NH<sub>2</sub>/NH-terminated β-Si<sub>3</sub>N<sub>4</sub>(0001) with 6.0 NH<sub>2</sub> nm⁻² and 6.0 NH nm⁻², Fe atom (in C4FeO4; bonded to 4 C, and to N of the surface) of the adsorbed product of the step Fe(CO)5 → Fe(CO)4* + CO, coverage = 0.67/nm2
functional: PBEsol ΔSCF on r²SCAN+rVV10 geometries
remark: its lab check passed, but had no case like this; its calibration, in a metal, may not carry over; the product may have lower forms; less sure, as electrons probably drifted into a level that the hole pulls down; less sure for a transition metal in a compound
core-level Fe 2p3/2 binding energy (from the vacuum level of the adsorbate-free surface, calibrated to one measured line): 713.01 eV